Ba3La6CoCu2 (P-31c) by HSEsol (remark: doubtful: it includes the strain energy of another functional's geometry) => total energy minus that of the P-31m configuration in which 67% of pairs are unlike -4.310 meV/atom
Pt2PdSe6 (P-31c) by HSE06+D3(BJ) (remark: doubtful: it includes the strain energy of another functional's geometry) => total energy minus that of the P-31m configuration in which 67% of pairs are unlike 3.801 meV/atom